Simulation summary

| Compound | Case | Method | Remark | Result |
|---|---|---|---|---|
| clean Ru(0001) | reaction Hf(NMe2)4 → C8H23HfN4* + H* (by C-H scission; Hf(NMe2)4 = tetrakis(dimethylamido)hafnium), 1.01 nm² slab cell, gas phase at 10 Pa | transition-state theory on r2SCAN+rVV10 | this method missed its lab check on sticking probabilities; crowded by its periodic images | log10 of the net rate per site in s⁻¹, ignoring competing reactions (150 °C) 4.1; log10 of the net rate per site in s⁻¹, ignoring competing reactions (250 °C) 4.1; log10 of the net rate per site in s⁻¹, ignoring competing reactions (350 °C) 4.0; log10 of the net rate per site in s⁻¹, ignoring competing reactions (450 °C) 4.0 |
| amorphous Al2O3 with 7.2×10¹⁴ OH/cm² | reaction C3H7Cl2OSi* + H* → C3H8Cl2OSi at a full inhibitor layer of trichloro(propyl)silane (bound by Si(nPr)Cl3 + H* → SiC3H7Cl2* + HCl; 2.7 per nm²), 1.11 nm² periodic slab model | transition-state theory on rev-vdW-DF2//r2SCAN+rVV10 | r2SCAN+rVV10 missed its lab check on layers' densities and losses; one patch of a glass that a learned potential made; the loss may only thin the layer; the slab has a lower form | log10 of the net rate per site in s⁻¹, ignoring competing reactions (150 °C) 1.4; log10 of the net rate per site in s⁻¹, ignoring competing reactions (250 °C) 4.6; log10 of the net rate per site in s⁻¹, ignoring competing reactions (350 °C) 6.8; log10 of the net rate per site in s⁻¹, ignoring competing reactions (450 °C) 8.1 |
| amorphous SiO2 with 4.1×10¹⁴ OH/cm² | reaction O-H* + AlCl3 → O-AlCl2* + HCl at a full inhibitor layer of (dimethylamino)trimethylsilane (bound by SiMe3(NMe2) + H* → SiC3H9* + C2H7N; 2.8 per nm²), less one molecule per cell,, 1.45 nm² slab cell, gas phase at 10 Pa | transition-state theory on ωB97M-V//r2SCAN+rVV10 | not checked against measurements; one patch of a glass that a learned potential made; the slab has a lower form; with estimated vibrations | log10 of the net rate per site in s⁻¹, ignoring competing reactions (150 °C) 4.2; log10 of the net rate per site in s⁻¹, ignoring competing reactions (250 °C) 4.3; log10 of the net rate per site in s⁻¹, ignoring competing reactions (350 °C) 4.3 |
| a-Si3N4 with 4.3 NH2/nm² and 4.3 NH/nm² | reaction [C2H3O2]* + Hf(OiPr)4 → OiPr* + [C2H3O2]Hf(OiPr)3 (Hf(OiPr)4 = tetraisopropoxohafnium) at a full inhibitor layer of acetic acid (bound by AcOH + NH2* → C2H3O2* + NH3; 4.3 per nm²), less one molecule per cell,, 1.16 nm² slab cell, gas phase at 10 Pa | transition-state theory on r2SCAN+rVV10 | not checked against measurements; crowded by its periodic images; from a constrained structure, not a true saddle; its edge-sharing tetrahedra may be unusually reactive; one patch of a glass that a learned potential made; the slab has a lower form; with estimated vibrations | log10 of the net rate per site in s⁻¹, ignoring competing reactions (150 °C) -14.1; log10 of the net rate per site in s⁻¹, ignoring competing reactions (250 °C) -12.7; log10 of the net rate per site in s⁻¹, ignoring competing reactions (350 °C) -11.6 |